Computed values

monoclinic SnCSi8 (Cm); r²SCAN+rVV10 (remark: doubtful: it includes the strain energy of another functional's geometry); mixing energy relative to SnSi4 and CSi4 in the Imm2 structure 71.51 meV per atom